Calculations on the reaction Al* + 3 F* + 2 SiH4(g) → Al vacancy + AlH2F(g) + 2 SiH3F(g) at a top Al atom (originally bonded to 3 O and 3 F) on fluorinated α-Al$_{2}$O$_{3}$ (0001) surface with an F coverage of 15.3 nm⁻² (surface area of 1.37 nm² per cell) with rev-vdW-DF2//r2SCAN+rVV10 (remark: r2SCAN+rVV10 missed its lab check on which materials etch) yield an overall ΔE per removed atom of 5.09 eV.

Calculations on the reaction Zr* + 4 F* + 2 SiI4(g) → Zr vacancy + ZrF2I2(g) + 2 SiFI3(g) at a top Zr atom (originally bonded to 6 F) on (100)-oriented β-ZrF$_{4}$ surface (surface area of 1.54 nm² per cell) with r2SCAN+rVV10 (remark: this method missed its lab check on which materials etch) yield an overall ΔE per removed atom of 2.91 eV.

Calculations on the reaction Al* + 3 F* + 2 HI(g) → AlFI2(g) + 2 HF(g) at the added Al atom (originally bonded to 5 F) on α-AlF$_{3}$(01-12) plus one AlF$_{3}$ unit (surface area of 1.92 nm² per cell) with HSE06-D3(BJ)//r2SCAN+rVV10 (remark: r2SCAN+rVV10 missed its lab check on which materials etch) yield an overall ΔE per removed atom of 3.60 eV.